Computed values

DFT-PBEsol gives Cs2ThH2S4 (space group P-1) (remark: doubtful) an electron band mass of 0.75 m_0.
DFT-r2SCAN predicts that Nb substituting for Hf in tetragonal Pd9MnHf2 (space group P4/mmm) (1 in 4) has a cell length a of 3.958 Å, a unit cell dimension c of 11.81 Å, a mean dopant-site bond length (CN = 12) of 2.777 Å and a ΔV/V (per-atom volumes) of -0.546 %.
r²SCAN+D3(BJ) predicts that trigonal Ge4Ga4Bi4SeS3 (space group P3m1) has a ΔH_f of -0.22 eV atom⁻¹.
DFT (LDA) predicts that TaRuB (space group Pmma) has a mean density of states in a window of roughly ±0.4 eV centred on E_F of 0.515 states/eV per atom.
r²SCAN+SOC gives the (010) surface plane of monoclinic PbInBa2P (space group P2_1/m) (4.7 Å film) an ionization energy of 2.39 eV.
SevenNet-l3i5 (machine-learned potential) gives V8Cr (space group I4/mmm) a bulk modulus of 188 GPa.
DFT-r2SCAN predicts that Cs4Sn2Br3ClI4 (space group C2/m) has a direction-averaged hole mass m_h (harmonic mean) of 0.208 m_0 and a ΔH_mix relative to Cs2SnCl2I2 (I4/mmm) and Cs2SnBr2I2 (I4/mmm) of 0.849 meV per atom.
DFT-HSE06 gives the (101) surface plane of tetragonal Ni5Sc4Ca (space group P4/mmm) (12.4 Å film) (remark: doubtful: it includes the strain energy of another functional's geometry) a γ_surf of 1.62 J/m^2.
PET-OMat-S (machine-learned potential) gives tetragonal InCuTiMg (space group P4mm) an atomic volume of 17.9 Å³ per atom.
mBEEF predicts that the (001) surface plane of tetragonal NbZrSb (space group I4/mmm) (22.3 Å film) has a vacuum work function of 3.51 eV.
DFT-HSE06 predicts that the (001) surface plane of orthorhombic Sn2Pd8Pt (space group Immm) (17.8 Å film) has a vacuum work function of 4.79 eV.
DFT-r2SCAN predicts that a neutral As-site vacancy in rhombohedral La2AsTe (space group R-3m) (28-atom cell) has an average outward displacement of the defect's nearest neighbors of 0.080 Å and a maximum host-atom displacement of 0.081 Å.